DFT results

With r2SCAN+rVV10, we obtain for a 2D sheet of ordered Sn0.5Ge0.5S0.5Se0.5 in P21/m, monoclinic (1-layer slab) a mean nearest-neighbour distance of 2.512 angstrom, a height difference Δz between the highest and lowest atoms of 8.148 angstrom, a unit-cell edge length a of 3.892 angstrom and a unit-cell edge length b of 4.458 angstrom.